Computed values

Calculations on a neutral Ta vacancy defect (Vac_Ta) in TaC (I4/mmm) (32-atom simulation cell, -1.6% equibiaxial strain parallel to (001)) with DFT (PBEsol) yield a density of states within about 0.4 eV of the Fermi level of 0.305 states/eV per atom.
With DFT-LDA, we obtain for Si4Ge3C (P-43m) a density of states within about 0.4 eV of the Fermi level of 0.090 states/eV per atom and an energy of mixing from SiC and SiGe in the F-43m structure of 259.1 meV/atom.